compound; system; theory; remark; result
Ge(111) with one F on each top Ge atom; "etch step (*Ge)2GeF2 + Br(g) → (*Ge)GeBrF2 + *Ge• (Br• breaking the Ge-Ge back bond; once the site has reacted with 1 F2), 1.25 nm² surface cell"; RPBE//r2SCAN+rVV10; "not checked against measurements; an adsorbed atom starts beneath the surface; its electronic state is in doubt; without the halogen atom's spin-orbit coupling"; energy of the product relative to the separated reactants -1.29 eV
the reaction cyclo[CH2CH2CH2CH2CH2CH]* → cyclo[CH2CH2CH2CH2CHCH]* + H* on Rh(100); -; RPBE//rev-vdW-DF2; not checked against measurements; reaction energy for separately adsorbed reactants and products -0.22 eV
HCOOH(ads) → CHOH(ads) + O(ads) on Ir(111) at a Cl precoverage of 7.8 nm⁻²; surface cell area 1.03 nm²; RPBE//rev-vdW-DF2; "not checked against measurements; the layer rearranges into a higher form than its reference, and a lower one may exist; the search may have missed a lower arrangement of the layer"; reaction energy for separately adsorbed reactants and products 1.76 eV
dissociation of adsorbed CH₃CH₂I into adsorbed CH₃CHI and H on CH₂CHCHCH₂-precovered Ru(0001) (2.0 CH₂CHCHCH₂ per nm²); surface cell area 1.02 nm²; rev-vdW-DF2; "not checked against measurements; an adsorbed state may be short-lived"; reaction energy for separately adsorbed reactants and products 1.46 eV
reaction Al(N(CH₃)₂)(C₂H₅)* → Al(C₂H₅)* + N(CH₃)₂* on Al-terminated D023-ZrAl₃(110); -; rev-vdW-DF2; this method puts whole depositions too far uphill; reaction energy for separately adsorbed reactants and products -0.08 eV
reaction Hf(N(CH3)2)Cp(NH)* → HfCp(NH)* + N(CH3)2* on Hf/N-terminated HfN(100); -; rev-vdW-DF2; this method puts whole depositions too far uphill; reaction energy for separately adsorbed reactants and products 0.79 eV
GaN (000-1) surface, 2×2, Ga adatoms, otherwise adsorbate-free; "reaction Si2H6(g) → SiH3* + SiH3* (dissociative adsorption; SiH3 goes to the Ga adatom and SiH3 to the N rest atom) at an adatom and the nearest rest atom (bare Ga and bare N), 1.05 nm² surface cell"; HSE06-D3(BJ)//r2SCAN+rVV10; not checked against measurements; ΔE_rxn from the separated reactants to the product, at the most favourable site found -3.96 eV
dissociation of adsorbed CH₃CH₂OH into adsorbed CH₃CH₂O and H on CH₂CHCHCH₂-precovered Mo(110) (1.8 CH₂CHCHCH₂ per nm²); surface cell area 1.12 nm²; RPBE//rev-vdW-DF2; "not checked against measurements; the layer has a lower arrangement that the search missed"; reaction energy for separately adsorbed reactants and products -1.42 eV